Computed values

Compound & Symmetry & Case & Functional & Remark & Result \\
\hline
hydroxylated monoclinic HfO2(-111), with 2.3 terminal OH and 2.3 bridging OH per nm² & - & C atom (bonded to 2 C and N) of intact adsorbed aniline, coverage 0.76 per nm² & r2SCAN ΔSCF on r2SCAN+rVV10 geometries & not checked against measurements & binding-energy shift ΔE_b of the C 1s photoemission peak from that of C bound to N and 2 C in gaseous benzenamine -0.25 eV; initial-state part of the C 1s shift (relative to C bonded to N and 2 C in gaseous aniline) 0.89 eV; final-state (screening) part of the C 1s shift (relative to C bonded to N and 2 C in gaseous aniline) -1.14 eV \\
bare (111) slab of bixbyite-phase In2O3 & - & C atom (in C3H9Si; bonded to 3 H and Si; one of 3 alike) of reacted SiMe3Cl (split into C3H9Si (on O) and Cl (on In)), θ = 0.56 nm⁻² & PBEsol ΔSCF on r2SCAN+rVV10 geometries & not checked against measurements; other products may be lower & C 1s binding energy shift relative to C bonded to 3 H and one Si in gas-phase SiMe3Cl -1.40 eV \\
clean α-Al2O3(0001) & - & C atom (bonded to 3 H and Al, and to Al of the surface; one of 2 alike) of intact adsorbed AlMe2(OiPr), θ = 0.73 nm⁻² & HSE06 ΔSCF on r2SCAN+rVV10 geometries & not checked against measurements; at best metastable, as a reacted form is lower & C 1s core-electron binding energy shift (ΔCEBE) relative to C attached to 3 H and Al in an isolated (CH3)2AlOCH(CH3)2 molecule -0.04 eV \\
a-InGaZnO4 (6.9 OH/nm²) & - & C atom (bonded to 3 H and C) of intact adsorbed EtSH, θ = 0.86 nm⁻² & HSE06 ΔSCF on r2SCAN+rVV10 geometries & not checked against measurements; one small patch, and a learned potential made the glass; the surface is metastable, as it has a lower form & C 1s BE shift referenced to C with 3 H and one C as bonded neighbours in ethanethiol vapour -0.39 eV \\
pristine p(2×2)-reconstructed Si(100) with buckled dimers & - & C atom (bonded to H and 2 C, and to Si of the surface; one of 2 alike) of intact adsorbed MgCp2, θ = 0.85 nm⁻² & r2SCAN ΔSCF on r2SCAN+rVV10 geometries & not checked against measurements; partly dissociated, with a bond stretched by over 18% & C 1s binding energy shift relative to C bonded to H, 2 C and Mg in gas-phase MgCp2 -0.07 eV; initial-state part of the C 1s shift (relative to C bonded to H, 2 C and Mg in gaseous MgCp2) 1.84 eV; final-state (screening) part of the C 1s shift (relative to C bonded to H, 2 C and Mg in gaseous MgCp2) -1.91 eV \\
bare TiN(100) & - & C atom (bonded to 2 H, C and Ga, and to Ti of the surface; one of 2 alike) of intact adsorbed GaEt3, coverage 0.86 per nm² & PBEsol ΔSCF on r2SCAN+rVV10 geometries & not checked against measurements; the hole is probably overscreened in this small cell & core-level C 1s binding-energy shift (relative to C bonded to 2 H, C and Ga in gaseous GaEt3, after adding the adsorbate-free surface's work function) -2.06 eV \\
dried non-crystalline SiO2 with strained, surface-exposed Si and free OH at an areal density of 1.4 nm⁻² & - & C atom (bonded to 2 C and N) of intact adsorbed aniline, θ = 0.69 nm⁻² & HSE06 ΔSCF on r2SCAN+rVV10 geometries & not checked against measurements; one small patch, and a learned potential made the glass; the surface is metastable, as it has a lower form & binding-energy shift ΔE_b of the C 1s photoemission peak from that of C bound to N and 2 C in gaseous benzenamine 0.78 eV \\
bare Mo(110) & - & C atom (bonded to H and 2 C, and to Mo of the surface; one of 2 alike) of intact adsorbed Pt(MeCp)Me3, coverage 0.89 per nm² & RPBE ΔSCF on r2SCAN+rVV10 geometries & not checked against measurements; partly dissociated, with a bond stretched by over 18% & core-level C 1s binding-energy shift (relative to C bonded to H, 2 C and Pt in gaseous Pt(MeCp)Me3, 1.42, 1.43 and 2.33 Å from its heavy neighbours, after adding the adsorbate-free surface's work function) -1.91 eV \\
Cu(111) (clean surface) & - & C atom (in CH3Zn; bonded to 3 H and Zn) of reacted ZnMe2 (split into CH3Zn (on Cu) and CH3 (on Cu)), θ = 1.14 nm⁻² & r2SCAN ΔSCF on r2SCAN+rVV10 geometries & not checked against measurements; other products may be lower; the hole is probably overscreened in this small cell & core-level C 1s binding-energy shift (relative to C bonded to 3 H and Zn in gaseous ZnMe2, after adding the adsorbate-free surface's work function) -1.61 eV; final-state (screening) part of the C 1s shift (relative to C bonded to 3 H and Zn in gaseous ZnMe2, after adding the adsorbate-free surface's work function) -2.14 eV \\
(001)-oriented anatase TiO2 after surface hydroxylation (4.7 × 10¹⁴ terminal OH groups/cm²) & - & C atom (in C6H19N2Si, which has no bond to the surface; bonded to 3 H and Si; C-Si 1.85 Å) of reacted SiMe2(NMe2)2 (turned into C6H19N2Si (with H from the slab, with no bond to the surface)), θ = 0.78 nm⁻² & r2SCAN ΔSCF on r2SCAN+rVV10 geometries & not checked against measurements; the real surface's full reconstruction is left out; other products may be lower & C 1s binding energy shift relative to C bonded to 3 H and one Si in gas-phase SiMe2(NMe2)2 0.88 eV; initial-state contribution to the C 1s core-level shift relative to C bonded to 3 H and Si in gas-phase SiMe2(NMe2)2 1.77 eV; core-hole screening component of the C 1s XPS chemical shift (relative to C with 3 H and one Si as bonded neighbors in SiMe2(NMe2)2 vapor) -0.89 eV \\
(2×2)-O/Ru(0001) (0.25 ML, hcp hollow) & - & C atom (bonded to 2 H, C and I) of intact adsorbed EtI, θ = 0.99 nm⁻² & PBEsol ΔSCF on r2SCAN+rVV10 geometries & not checked against measurements & core-level C 1s binding-energy shift (relative to C bonded to 2 H, C and I in gaseous EtI, after adding the adsorbate-free surface's work function) -1.86 eV \\
bare RuAl(110) & - & C atom (bonded to H, 2 C and Hf) of intact adsorbed HfCp(NMe2)3, coverage 1.00 per nm² & PBEsol ΔSCF on r2SCAN+rVV10 geometries & not checked against measurements; partly dissociated, with a bond stretched by over 18%; at best metastable, as a reacted form is lower & core-level C 1s binding-energy shift (relative to C bonded to H, 2 C and Hf in gaseous HfCp(NMe2)3, after adding the adsorbate-free surface's work function) -1.46 eV \\
bare NiAl(110) & - & C atom (in a molecule with no bond to the surface; bonded to H, 2 C and Ru; one of 8 alike) of intact adsorbed Ru(EtCp)2, coverage 1.08 per nm² & r2SCAN ΔSCF on r2SCAN+rVV10 geometries & not checked against measurements; the hole is probably overscreened in this small cell & C 1s core-level shift (CLS), vacuum-aligned by adding the adsorbate-free surface's work function, referenced to C bonded to H, 2 C and Ru in an isolated Ru(EtCp)2 molecule (heavy-neighbour distances 1.43, 1.43 and 2.18 Å) -0.83 eV; final-state (screening) part of the C 1s shift (relative to C bonded to H, 2 C and Ru in gaseous Ru(EtCp)2, 1.43, 1.43 and 2.18 Å from its heavy neighbours, after adding the adsorbate-free surface's work function) -1.37 eV \\
clean GaAs(110) & - & C atom (in C6H18HfN3; bonded to 3 H and N; one of 6 alike) of the adsorbed product of the step Hf(NMe2)4 → Hf(NMe2)3* + NMe2*, θ = 0.74 nm⁻² & PBEsol ΔSCF on r2SCAN+rVV10 geometries & not checked against measurements; the product may have lower forms & C 1s ΔBE (ref.: C bound to 3 H and 1 N in gaseous Hf[N(CH3)2]4) -0.41 eV \\
clean AlN(10-10) & - & C atom (bonded to 3 H and Si; one of 3 alike) of intact adsorbed SiMe3(NMe2), θ = 1.08 nm⁻² & HSE06 ΔSCF on r2SCAN+rVV10 geometries & not checked against measurements; at best metastable, as a reacted form is lower & ΔE_B(C 1s) relative to C bound to one Si and 3 H in gaseous (CH3)3SiN(CH3)2 -0.54 eV \\
4H-SiC & P63mc & Zn on Si's site, 4H polytype, charge -2, on the Si site with 4 C at 1.89 to 1.90 Å, atom: C with 3 Si at 1.82 Å and 1 Zn at 2.03 Å, 2.0 Å from the defect & PBEsol ΔSCF on r2SCAN geometries & such values missed their lab check & C 1s binding energy shift with respect to the corresponding site in the pristine bulk -1.67 eV; C 1s BE shift referenced to the mean over C sites in the pristine host -1.65 eV \\
beta-trisilicon tetranitride & P6_3/m & C–Si complex (C_N–Si_N), charge 0, on the N site with 3 Si at 1.73 Å, atom: C with 4 Si at 1.86 to 1.93 Å, part of the defect & r2SCAN ΔSCF & such values missed their lab check & C 1s XPS chemical shift vs. C on the Si site (q = 0) -6.65 eV; initial-state term of ΔE_B(C 1s) (reference: C on the Si site, defect charge 0) -6.28 eV; final-state contribution to the C 1s core-level shift relative to C on the Si site in charge state 0 -0.37 eV \\
bare Ir(111) & - & C atom (in C2H6NSi; bonded to 3 H and N; one of 2 alike) of reacted SiH3(NMe2) (split into C2H6NSi (on Ir) and 3 × H (on Ir)), coverage 0.98 per nm² & RPBE ΔSCF on r2SCAN+rVV10 geometries & not checked against measurements; other products may be lower; the hole is probably overscreened in this small cell; a charge-transfer final state, so the main line may lie higher & core-level C 1s binding-energy shift (relative to C bonded to 3 H and N in gaseous SiH3(NMe2), after adding the adsorbate-free surface's work function) -0.08 eV \\
bare NiSi(010), in the setting Pnma, whose b is the shortest axis & - & C atom (in C8H13Pt; bonded to 3 H and Pt; C-Pt 2.06 Å) of reacted Pt(MeCp)Me3 (split into C8H13Pt (on Si) and CH3 (on Si)), coverage 0.89 per nm² & PBEsol ΔSCF on r2SCAN+rVV10 geometries & not checked against measurements; the thin slab distorts; the surface is metastable, as it has a lower form; other products may be lower & ΔE_B(C 1s) relative to C bound to 3 H and Pt in Pt(MeCp)Me3 vapor, vacuum-referenced by adding the adsorbate-free surface's work function -0.53 eV \\
Rh(111) (clean surface) & - & C atom (bonded to 2 H, and to 3 Rh of the surface) of intact adsorbed CH2, θ = 1.01 nm⁻² & r2SCAN ΔSCF on r2SCAN+rVV10 geometries & not checked against measurements; at best metastable, as a reacted form is lower & work-function-corrected C 1s binding energy shift vs. C with 4 bonded H neighbours in CH4 vapour (Φ of the adsorbate-free surface added) -2.06 eV; initial-state C 1s binding energy shift (vs. C bound to 4 H in gaseous CH4, work function of the adsorbate-free surface added) 2.82 eV; core-hole screening part of ΔE_B(C 1s) relative to C coordinated by 4 H in CH4(g), with the adsorbate-free work function Φ added -4.88 eV \\
hydroxylated m-ZrO2(-111) at a bridging OH coverage of 4.5 nm⁻² & - & C atom (in C6H18N3O3Zr; bonded to 2 H, N and O) of the adsorbed product of the step O-Zr(NMe2)3* + O3 → O-Zr(NMe2)2(NMeCH2-OOOH)* (earlier: Zr(NMe2)4 binds at O-H and loses NMe2 as HNMe2), θ = 0.75 nm⁻² & r2SCAN ΔSCF on r2SCAN+rVV10 geometries & not checked against measurements; the product may have lower forms & C 1s BE shift vs. C bonded to 3 H and N in TDMAZ vapor 0.80 eV; initial-state contribution to the C 1s core-level shift relative to C bonded to 3 H and N in gas-phase Zr(NMe2)4 2.05 eV; final-state (screening) part of the C 1s shift (relative to C bonded to 3 H and N in gaseous Zr(NMe2)4) -1.25 eV \\
SiO2 on the polar faces of 4H-SiC (model 4) & - & C atom (bonded to 1 C at 1.57 Å and 3 Si at 1.94 to 1.95 Å; 1.7 Å from the defect's centre; 3.2 Å into the 4H-SiC from the interface at the C face (000-1) of 4H-SiC) at a Si vacancy (charge +1; spin moment 1 μB; 3.9 Å into the 4H-SiC from the interface at the C face (000-1) of 4H-SiC) in a stack & r2SCAN ΔSCF on HSE06 geometries & atoms' shifts narrowly missed their lab check; one small model of the interface; the mean of any spin-split line; atoms move off their sites & C 1s BE shift vs. the same atom without the defect 1.05 eV \\
Pt(111) (clean surface) & - & C atom (in C9H9O3Ru; bonded to O and Ru, and to Pt of the surface; one of 2 alike) of the adsorbed product of the step Ru(dmbd)(CO)3 → C9H9O3Ru* + H* (Ru(dmbd)(CO)3 dissociates at a C-H bond of one of the diene's methyls; dmbd = 2,3-dimethylbutadiene), θ = 0.94 nm⁻² & r2SCAN ΔSCF on r2SCAN+rVV10 geometries & not checked against measurements; the program warned about the relaxation's electronic state; the product may have lower forms & C 1s core-level shift (CLS), vacuum-referenced by adding the adsorbate-free surface's work function, from the C with bonded neighbors O and Ru in gaseous Ru(dmbd)(CO)3 -1.45 eV; initial-state part of the C 1s shift (relative to C bonded to O and Ru in gaseous Ru(dmbd)(CO)3, after adding the adsorbate-free surface's work function) 1.26 eV; final-state (screening) part of the C 1s shift (relative to C bonded to O and Ru in gaseous Ru(dmbd)(CO)3, after adding the adsorbate-free surface's work function) -2.71 eV \\
distorted, bare (100) slab of cubic TaN & - & C atom (in C3H9Si; bonded to 3 H and Si; C-Si 1.89 Å; one of 2 alike) of reacted SiMe3(NHSiMe3) (split into C3H10NSi (on Ta) and C3H9Si (on Ta)), θ = 0.65 nm⁻² & PBEsol ΔSCF on r2SCAN+rVV10 geometries & not checked against measurements; the thin slab distorts; the surface is metastable, as it has a lower form; the slab is probably too thin, so it may be 0.4 eV off; other products may be lower & core-level C 1s binding-energy shift (relative to C bonded to 3 H and Si in gaseous SiMe3(NHSiMe3), after adding the adsorbate-free surface's work function) -1.84 eV \\